Calculated properties

Q: What does r²SCAN give for the (010) surface plane of SRO (SrRuO3) (C2221) (Sr2O2 termination above 2 O)?
A: The work function φ is 2.6 eV.
In the lab, SrRuO3 (Pnma) shows a work function of 4.95 eV.

Q: What does r²SCAN give for a dilute Al solute in Nb3VS6 (P6322) (remark: it replaces V; with a chemical potential of -2.85 eV for the replaced atom)?
A: The heat of solution ΔH_sol from the pure element is -2.02 eV.

Q: What does r²SCAN give for the (100) surface plane of Pd8Al21 (I41/a) (PdAl3 termination above 2 Al)?
A: The work function φ is 4.3 eV.

Q: What does r²SCAN give for a randomly mixed alloy of Sn0.238Ge0.762O2 (P42/mnm)?
A: The heat of mixing is 35.2 meV atom⁻¹, the alloy interaction parameter is 0.582 eV per shared site, the ρ_calc is 6.43 g/cm3 and the (V − V_Vegard)/V_Vegard is 0.3 %.

Q: What does HSE06 give for a H(i)-N(O) pair in hexagonal lanthanum oxide (P-3m1)?
A: The binding energy of the complex (positive means attraction) for Fermi level in the middle of the gap is 1.48 eV, the binding energy of the complex (positive means attraction) for Fermi level at the conduction band minimum is -0.05 eV and the binding energy of the complex (positive means attraction) for neutral pair from neutral constituents is 4.13 eV.

Q: What does HSE06 give for a substitutional vanadium impurity at the Y site in tetragonal yttrium oxyfluoride?
A: The transition level ε(2+/1+) measured from the VBM is 0.73 eV, the transition level ε(2+/1+) measured down from the CBM is 5.91 eV, the transition level ε(1+/0) measured from the VBM is 2.43 eV, the transition level ε(1+/0) measured down from the CBM is 4.21 eV, the transition level ε(0/1-) measured from the VBM is 3.97 eV and the transition level ε(0/1-) measured down from the CBM is 2.66 eV.

Task: estimate the r2SCAN with HSE06 band edges result for P(In) in Ca3InP3 (Pnma) (remark: further charges may be stable).
Answer: zero-phonon line (ZPL) for electron capture at q = +2 0.99 eV, relaxation energy for electron capture in charge state +2 0.34 eV, average vibrational quantum for electron capture by a centre of charge +2 30 meV, Huang–Rhys factor S (lower bound, electron capture, q = +2) 11.4, classical energy barrier to non-radiative electron capture by the defect in charge state +2 0.31 eV and peak emission energy Eem for electron capture at charge +2 (if radiative) 0.65 eV

Task: estimate the r2SCAN+U result for the (100) surface plane of ferric titanate (Fe2TiO5) (C2/c) (O termination above Fe, O and TiO).
Answer: surface energy per unit area 1.3 J m⁻²

Q: What does HSE06 give for the (101) surface plane of Ag2InGaS4 (I-4) (Ag termination above S and Ag, from the bulk band edges)?
A: The electron affinity is 4.4 eV.

Q: What does r²SCAN give for a dilute Ni solute in Y5Ge3 (P63/mcm) (remark: it replaces Ge; with a chemical potential of -2.47 eV for the replaced atom)?
A: The heat of solution ΔH_sol from the pure element is -0.11 eV.

Q: What does r2SCAN+rVV10 give for the (40-1) surface of InSbS (C2/m) (ending in Sb over In, from the bulk band edges)?
A: The electron affinity is 4.1 eV.

Q: What does r2SCAN with HSE06 band edges give for Al(As) in Ca3Al2As4 (C2/c) (site 8f at 0.11 0.33 0.48) (remark: further charges may be stable)?
A: The number of unpaired spins in charge state +2 is 0.00, the number of unpaired spins in charge state +1 is 1, the number of unpaired spins in charge state -1 is 1 and the number of unpaired spins in charge state -2 is 0.00.

Task: estimate the r2SCAN+rVV10 with HSE06 band edges result for Ba vacancy in Ba2CaTe3 (P-3m1) (in the growth that favours it most).
Answer: ΔEf(q = +2) with the Fermi energy at the VBM 1.34 eV, ΔEf(q = -1) with the Fermi energy at the VBM 2.67 eV and ΔEf(q = -2) with the Fermi energy at the VBM 3.35 eV

Task: estimate the r2SCAN+rVV10 with HSE06 band edges result for Sn(Mg) in Cu2MgSnTe4 (I-42m) (in the growth that favours it most) (remark: further charges may be stable).
Answer: ΔEf(q = +2) with the Fermi energy at the VBM 0.11 eV, ΔEf(q = +1) with the Fermi energy at the VBM 0.40 eV and ΔEf(q = 0) with the Fermi energy at the VBM 0.95 eV

Q: What does r²SCAN give for the (001) surface plane of Au4In (C2/m) (In termination above Au)?
A: The work function φ is 4.4 eV.

Q: What does r²SCAN give for the (11-20) surface of Ag3CuO2 (R-3m) (ending in half a plane of Ag over AgCuO2)?
A: The perpendicular relaxation of the outermost silver atoms away from the slab's central plane is -1.03 angstrom.

Task: estimate the r2SCAN+rVV10 result for the (010) surface plane of Ba4Si3Br2 (P21/c) (Ba termination above Ba and Ba).
Answer: average surface stress (fxx + fyy)/2 (positive in tension) 0.4 N/m

Task: estimate the r2SCAN+rVV10 with HSE06 band edges result for Sr2YAlTe5 (Cmc21).
Answer: p-type doping limit above the VBM 0.31 eV and EC − EF at the n-type dopability limit -0.08 eV

Q: What does r²SCAN give for the (10-10) surface plane of CeAuGe (P63mc) (a half layer of Ce termination above AuGe)?
A: The perpendicular relaxation of the outermost cerium atoms away from the slab's central plane is -0.29 angstrom.

Q: What does HSE06 give for O(F) in barium hexafluorosilicate (BaSiF6) (R-3m)?
A: The transition level ε(1+/0) measured from the VBM is 1.40 eV, the transition level ε(1+/0) measured down from the CBM is 8.77 eV, the transition level ε(0/1-) measured from the VBM is 4.46 eV and the transition level ε(0/1-) measured down from the CBM is 5.70 eV.

Task: estimate the r2SCAN+rVV10 with HSE06 band edges result for As(Te) in RhGeTe3 (R-3).
Answer: number of unpaired spins in charge state 0 1 and number of unpaired spins in charge state -1 0.00

Q: What does r2SCAN+rVV10 with HSE06 band edges give for F(Se) in La10Se19 (P42/n) (site 2a at 0.25 0.25 0.25, in the growth that favours it most) (remark: further charges may be stable)?
A: The ΔEf(q = +1) with the Fermi energy at the VBM is 0.40 eV and the ΔEf(q = -1) with the Fermi energy at the VBM is 2.50 eV.

Task: estimate the HSE06 result for Cl(O) in alpha-lanthanum metaborate (site 8f at 0.2 0.42 0.5).
Answer: transition level ε(1+/1-) measured from the VBM 4.92 eV and transition level ε(1+/1-) measured down from the CBM 2.48 eV

Task: estimate the r²SCAN result for the (20-1) surface plane of V7Al45 (C2/m) (Al termination above Al and Al).
Answer: work function φ 4.3 eV

Q: What does r2SCAN with HSE06 band edges give for Pb(Bi) in zircon-type bismuth vanadate (in the growth that favours it most) (remark: further charges may be stable)?
A: The ΔEf(q = +1) with the Fermi energy at the VBM is 0.46 eV, the ΔEf(q = 0) with the Fermi energy at the VBM is 1.56 eV and the ΔEf(q = -1) with the Fermi energy at the VBM is 2.46 eV.

Q: What does r2SCAN with HSE06 band edges give for Ti on Nb's site in Li3NbO4 (I-43m) (remark: further charges may be stable)?
A: The zero-phonon line (ZPL) for electron capture at q = 0 is 4.37 eV, the relaxation energy for electron capture in charge state 0 is 1.05 eV, the average vibrational quantum for electron capture by a centre of charge 0 is 69 meV, the Huang–Rhys factor S (lower bound, electron capture, q = 0) is 15.3, the classical energy barrier to non-radiative electron capture by the defect in charge state 0 is 2.62 eV and the peak emission energy Eem for electron capture at charge 0 (if radiative) is 3.32 eV.

Task: estimate the r2SCAN+rVV10 with HSE06 band edges result for Sb(Te) in ScSiTe3 (P-31m).
Answer: number of unpaired spins in charge state 0 1 and number of unpaired spins in charge state -1 0.00

Q: What does r2SCAN with HSE06 band edges give for Mo(Nb) in B-niobium pentoxide?
A: The zero-phonon line energy E_ZPL for capture of a hole by the defect with charge 0 is 3.14 eV, the reorganisation energy λ for hole capture by a centre of charge 0 is 0.77 eV, the average phonon energy for hole capture in charge state 0 is 83 meV, the lower bound to the Huang-Rhys S factor for hole capture at a centre in charge state 0 is 9.3, the classical hole capture barrier (q = 0) is 1.85 eV and the emission peak energy for radiative hole capture in charge state 0 is 2.38 eV.

Task: estimate the HSE06 result for a Zn(In)-F(O) pair in cubic indium oxide.
Answer: transition level ε(1+/0) measured from the VBM 0.50 eV and transition level ε(1+/0) measured down from the CBM 2.10 eV

Q: What does r2SCAN+rVV10 with HSE06 band edges give for V(Al) in Al4Sb3As (P-43m) (remark: further charges may be stable)?
A: The number of unpaired spins in charge state +1 is 0.00, the number of unpaired spins in charge state 0 is 1, the number of unpaired spins in charge state -1 is 2, the number of unpaired spins in charge state -2 is 1 and the number of unpaired spins in charge state -3 is 0.00.

Task: estimate the r²SCAN result for the (101) surface plane of chalcopyrite BeSnAs2 (a half layer of Be termination above As).
Answer: average surface energy 0.98 J m⁻² and average tensile surface stress (τ11 + τ22)/2 0.9 N/m

Task: estimate the HSE06 result for Sr on Hf's site next to Y on Zr's site in HfZrO4 (Pc) (an ordered alloy) (remark: the host may rearrange around Sr_Hf–Y_Zr(+1); the host may rearrange around Sr_Hf–Y_Zr(0)).
Answer: transition level ε(1+/0) measured from the VBM 0.67 eV and transition level ε(1+/0) measured down from the CBM 4.91 eV